DFT results

Formula, System, Method, Remark, "Core-level Mo 3d5/2 binding energy (from the Fermi level, calibrated to one measured line) [eV]", Core-level Mo 3d5/2 binding-energy shift (relative to the substrate's own line) [eV]
O(2×1)/Mo(110) with threefold-hollow adsorption at θ_O = 0.5, "surface Mo atom (bonded to 14 Mo, and to N of the adsorbate; 3.3 Å below the adsorbate-free surface's top heavy atom) beside reacted NF3 (split into N (on Mo) and 3 × F (on Mo)), adsorbed at a surface density of 0.89 × 10¹⁴ per cm²", RPBE ΔSCF on r2SCAN+rVV10 geometries, "its lab check passed, but had no case like this; other products may be lower", 228.01, 0.12